At the HSE06 on r²SCAN geometries level, an O atom (bonded to 4 In at 2.11 to 2.35 Å) (the higher in coupling of 2 such) in amorphous In-Ga-Zn-O (In:Ga:Zn = 10:1:1) (sample 4, generated by quenching, no defect introduced) (remark: such values missed their lab check; a learned potential made the glass) shows a C_Q(¹⁷O) of 3.69 MHz.
At the DFT (r2SCAN) level, an O atom (bonded to 3 In and 1 Ga; 3.19 Å from the defect) at an O vacancy (charge +2; the missing O was bonded to 3 In and 1 Zn; nearest metals In at 2.1 Å, Zn at 2.1 Å, In at 2.3 Å, In at 2.7 Å and In at 3.3 Å) in amorphous In-Ga-Zn-O (In:Ga:Zn = 2:1:2) (remark: such values missed their lab check; a learned potential made the glass) shows a C_Q(¹⁷O) of -4.29 MHz and an asymmetry parameter of the nuclear quadrupole interaction of 0.23.